| Crystal | System | Method | Surface-normal KE of Ru (t = 109.38 fs) [eV] | Surface-normal KE of Ru (t = 139.52 fs) [eV] | Surface-normal KE of Ru (t = 175.38 fs) [eV] | Surface-normal KE of Ru (t = 223.38 fs) [eV] |
|---|---|---|---|---|---|---|
| bare Ru(10-10) | recoil ejection of Ru from the surface, kick along the outward normal to the Ru atom, which has 10 Ru-Ru bonds to the surface and lies 0.68 Å below the highest atom, 0.92 nm² cell at 0 K, one trajectory after a recoil of 8.884 eV | r2SCAN molecular dynamics | 2.10 | 1.24 | 0.75 | 0.49 |